{"formula": "a-GaZnO (Ga:Zn = 2:1)", "case": "Ga atom (neighbours O at 1.87, 1.90, 1.90, 1.94 and 2.03 Å; nearest metal Ga at 2.88 Å), pristine, quenched model 8", "xc": "r²SCAN ΔSCF", "remark": "not checked against measurements; a learned potential made the glass", "Ga 2p chemical shift in binding energy, referenced to the average of all Ga sites in the defect-free film [eV]": -0.31}
{"formula": "otherwise adsorbate-free Ge(001)-(2×1)", "case": "reaction BCl2* → BCl* + Cl* (decomposition of an adsorbed fragment; the group's Cl moves to a surface Ge atom that is three or more bonds from its site, and its B atom bonds to a surface Ge atom that is bonded to its site) at neighbouring atoms of two dimers in one row (Ge-BCl2 and Ge-Cl), periodic surface cell, 2.56 nm²", "xc": "r²SCAN+rVV10", "remark": "this method missed its lab check on barriers", "activation barrier [eV]": 0.93}